Simulation summary

## monoclinic Nb₃Se₂Ta(001) (space group No. 12)
r²SCAN results
E_ad (intact H₂, r2SCAN): -0.34 eV

## 1T-silicon ditelluride (space group No. 164)
optB86b-vdW results
crystal density: 5.68 g/cm^3
energy relative to competing phases: 73 meV/atom
DOS at the Fermi level: 0.56 per eV per atom
measured: SiTe2 (phase not stated): density = 4.39 g/cm³

## Ag2MnGeTe4 (space group I-42m), (001) surface
r²SCAN results
E_ads(H) from r2SCAN: 0.55 eV
E_ads(N) from r2SCAN: 2.62 eV
E_ads(H) − E_ads(N) (r2SCAN): -2.07 eV

## monoclinic KO₃PdTb (space group No. 12)
HSE results
remark: 4f levels left out
theoretical minimum direct energy gap: 2.77 eV